Calculated properties

- hexagonal LaBr$_3$ (P6$_3$/m, No. 176): revPBE+D3 formation energy -2.06 eV/atom; vs experimental value: formation enthalpy = -218.7 kcal/mol